Calculated properties

borosilicate glass (Si30B8O72 model, Si:B = 15:4), one He atom, at one cell's bottleneck, in a ring of 8 Si, 2 B and 10 O atoms, centred 1.99 Å from the nearest atom of the undisturbed glass, closest contact He to O 2.23 Å
functional: rev-vdW-DF2 on r2SCAN+rVV10 geometries
remark: not checked against measurements; the glass is a bond-switching model
overall permeation barrier along the optimal minimum-energy path (MEP) through the glass, referenced to the isolated gas species: 0.45 eV
diffusion activation energy ED (maximum along the most favourable pathway through the glass, measured from the most stable site): 0.52 eV